Computed values

r2SCAN+rVV10 gives Ba2Ni2Si (barium nickel silicide) [R-3m, No. 166] a logarithmic volume derivative of the magnetic moment of -1.37 and a hydrostatic bulk modulus of 26.7 GPa.
r2SCAN gives intermetallic CrPt6Cu [Fm-3m, No. 225] a logarithmic volume derivative of the magnetic moment of 0.73 and a hydrostatic bulk modulus of 238 GPa.